When SiGe:O (F-43m, N_O = 7.3×10²⁰ cm⁻³, 3.12% of Ge sites) (ordered alloy, periodic array of neutral dopants, at the undoped r2SCAN lattice, second-lowest competing form, site symmetry -43m) is calculated with r2SCAN (remark: not checked against measurements), the energy relative to the preferred form with site symmetry mm2 is 1.18 eV, the mean nearest-neighbor distance of O is 2.158 Å and the displacement of O from the lattice site is 0.00 Å.